With PBEsol on HSE06 geometries, we obtain for a tin–oxygen defect pair (Sn_Si–O_i) in alpha-quartz SiO2 (charge +2, spin 1, about C1 symmetry, nucleus: O with 2 Si at 1.61 to 1.62 Å, 2.59 Å from the atom with the most spin) a ¹⁷O isotropic hyperfine coupling constant of -0.88 MHz, an axial component of the ¹⁷O hyperfine tensor, (A∥ − A_iso)/2 of -2.08 MHz, a ¹⁷O nuclear quadrupole coupling e²Qq/h of -5.09 MHz and a ∫(ρ↑ − ρ↓) dV over the atom's Voronoi cell of 0.022 electrons.

Calculations on copper replacing hafnium (Cu_Hf) in baddeleyite-type HfO2 (charge -1, spin 1, about C1 symmetry, nucleus: O with 1 Cu at 1.95 Å and 2 Hf at 2.05 to 2.06 Å, 1.95 Å from the atom with the most spin) with PBEsol on HSE06 geometries (remark: the ground state is unsure) yield a ¹⁷O isotropic hyperfine coupling constant of -22.9 MHz, an axial component of the ¹⁷O hyperfine tensor, (A∥ − A_iso)/2 of -21.0 MHz, a ¹⁷O nuclear quadrupole coupling e²Qq/h of -4.95 MHz and a ∫(ρ↑ − ρ↓) dV over the atom's Voronoi cell of 0.263 electrons.